Computed values

With r2SCAN+rVV10, we obtain for the etch step (*O)3Si(OH) + HF(g) + NH3(g) → (*O)3SiF + H2O(g) + NH3(g) (HF replacing OH, with NH3 as the proton's relay) on a-SiO₂ (1.4 free OH nm⁻²) (at the Si that starts bonded to O at 1.62, O at 1.63, O at 1.65 and O at 1.66 Å, whose 1.62 Å bond breaks, 1.45 nm² cell) (remark: one patch of a glass that a learned potential made; one site of one small amorphous model; the surface is metastable, as it has a lower form) a change in perpendicular dipole moment per cell from the starting surface to the end of the step (positive towards the vacuum, any evolved gas removed) of -0.08 e Å.